Calculated properties

[r2SCAN] WOsAl2Si2 (P4/mmm): formation enthalpy = -0.42 eV atom⁻¹
[r2SCAN] TiPtAs (Pnma): formation enthalpy = -0.76 eV atom⁻¹